Calculated properties

Within scalar-relativistic MP2, the Si–Hf pair (neutral atoms, isolated) (lowest electronic state found, spin-unrestricted) (remark: unlike r2SCAN's) is found to have a net number of unpaired spins at a separation of 1.3 Å of 0.00.
the La–Tl pair (neutral atoms, isolated) (lowest electronic state found, spin-unrestricted) was studied in scalar-relativistic ωB97M-V (remark: unlike r2SCAN's), where its net number of unpaired spins at a separation of 1 Å equals 2.
Within scalar-relativistic PBE0, the Ca–Ga pair (neutral atoms, isolated) (lowest electronic state found, spin-unrestricted) (remark: unlike r2SCAN's) is found to have a net number of unpaired spins at a separation of 1 Å of 1 and a net number of unpaired spins at a separation of 2.6 Å of 1.
an isolated pair of neutral K atoms (lowest electronic state found, spin-unrestricted) was studied in scalar-relativistic r2SCAN, where its net number of unpaired spins at a separation of 0.25 Å equals 2, its net number of unpaired spins at a separation of 0.3 Å equals 2, its net number of unpaired spins at a separation of 0.35 Å equals 0.00, its net number of unpaired spins at a separation of 0.4 Å equals 0.00, its net number of unpaired spins at a separation of 0.45 Å equals 0.00 and its net number of unpaired spins at a separation of 0.7 Å equals 0.00.
an isolated pair of neutral N and K atoms (lowest electronic state found, spin-unrestricted) was studied in scalar-relativistic ωB97M-V (remark: unlike r2SCAN's), where its net number of unpaired spins at a separation of 0.15 Å equals 0.00, its net number of unpaired spins at a separation of 0.2 Å equals 0.00, its net number of unpaired spins at a separation of 0.25 Å equals 0.00 and its net number of unpaired spins at a separation of 0.3 Å equals 0.00.
an isolated pair of neutral Se and Ta atoms (lowest electronic state found, spin-unrestricted) was studied in scalar-relativistic r2SCAN, where its net number of unpaired spins at a separation of 0.8 Å equals 1, its net number of unpaired spins at a separation of 0.9 Å equals 1, its net number of unpaired spins at a separation of 1 Å equals 1, its net number of unpaired spins at a separation of 1.1 Å equals 1, its net number of unpaired spins at a separation of 1.2 Å equals 3 and its net number of unpaired spins at a separation of 1.3 Å equals 3.
Within scalar-relativistic r2SCAN, the Co–Se pair (neutral atoms, isolated) (lowest electronic state found, spin-unrestricted) is found to have a net number of unpaired spins at a separation of 1.2 Å of 3, a net number of unpaired spins at a separation of 1.3 Å of 1, a net number of unpaired spins at a separation of 1.4 Å of 3, a net number of unpaired spins at a separation of 1.5 Å of 3, a net number of unpaired spins at a separation of 1.6 Å of 3 and a net number of unpaired spins at a separation of 1.8 Å of 3.
the H–Na pair (neutral atoms, isolated) (lowest electronic state found, spin-unrestricted) was studied in scalar-relativistic r2SCAN, where its net number of unpaired spins at a separation of 0.6 Å equals 0.00, its net number of unpaired spins at a separation of 0.7 Å equals 0.00, its net number of unpaired spins at a separation of 0.8 Å equals 0.00, its net number of unpaired spins at a separation of 0.9 Å equals 0.00, its net number of unpaired spins at a separation of 1 Å equals 0.00 and its net number of unpaired spins at a separation of 1.1 Å equals 0.00.
the V–Re pair (neutral atoms, isolated) (lowest electronic state found, spin-unrestricted) was studied in scalar-relativistic r2SCAN, where its net number of unpaired spins at a separation of 0.7 Å equals 0.00, its net number of unpaired spins at a separation of 0.8 Å equals 0.00, its net number of unpaired spins at a separation of 0.9 Å equals 0.00, its net number of unpaired spins at a separation of 1 Å equals 0.00, its net number of unpaired spins at a separation of 1.1 Å equals 0.00 and its net number of unpaired spins at a separation of 1.2 Å equals 0.00.
Within scalar-relativistic MP2, an isolated pair of neutral Na and Rb atoms (lowest electronic state found, spin-unrestricted) (remark: unlike r2SCAN's) is found to have a net number of unpaired spins at a separation of 0.8 Å of 0.00.
the Sn–Pb pair (neutral atoms, isolated) (lowest electronic state found, spin-unrestricted) was studied in scalar-relativistic r2SCAN (remark: spin-contaminated, so the true ground state's may differ), where its net number of unpaired spins at a separation of 0.5 Å equals 0.00.
Within scalar-relativistic Hartree-Fock, the Fe–Os pair (neutral atoms, isolated) (lowest electronic state found, spin-unrestricted) (remark: unlike r2SCAN's) is found to have a net number of unpaired spins at a separation of 1.1 Å of 0.00, a net number of unpaired spins at a separation of 1.5 Å of 4, a net number of unpaired spins at a separation of 1.6 Å of 2, a net number of unpaired spins at a separation of 1.8 Å of 8 and a net number of unpaired spins at a separation of 2 Å of 8.